Formula & Symmetry & Method & Remark & Result \\
\hline
trigonal Sr$_2$Zn$_2$O$_2$TeS & P3m1 & r2SCAN+SOC & The undoped crystal's own electrons and holes change the coefficient by 10 μV/K or more up to 10¹⁸ per cm³ at 900 K, and the second set's often at heavier doping and lower temperature too. Those values hang on the gap, and on giving electrons and holes the same relaxation time. r2SCAN usually makes a gap too narrow. HSE06 gives these bands a gap of 1.30 eV & intrinsic σ/τ at 600 K 0.00093 ×10¹⁸ per Ω m s; intrinsic σ/τ at 900 K 0.024 ×10¹⁸ per Ω m s \\
tetragonal Tl$_2$HgGeTe$_4$ & I$\bar{4}$2m & HSE06+SOC & - & σ$_a$/τ (undoped, 300 K) 0.0040 ×10¹⁸ per Ω m s; σ$_a$/τ (undoped, 600 K) 0.24 ×10¹⁸ per Ω m s; σ$_a$/τ (undoped, 900 K) 1.2 ×10¹⁸ per Ω m s; undoped electrical conductivity over relaxation time along the c axis at room temperature 0.0034 ×10¹⁸ per Ω m s; undoped electrical conductivity over relaxation time along the c axis at 600 K 0.21 ×10¹⁸ per Ω m s; undoped electrical conductivity over relaxation time along the c axis at 900 K 1.1 ×10¹⁸ per Ω m s \\
MgCd4O5 & I4/m & HSE06+SOC & - & intrinsic σ/τ at 900 K 0.0043 ×10¹⁸ per Ω m s \\
monoclinic Ca$_2$VN$_3$ & C2/c & r2SCAN+SOC & - & intrinsic σ/τ at 900 K 5.1e-05 ×10¹⁸ per Ω m s \\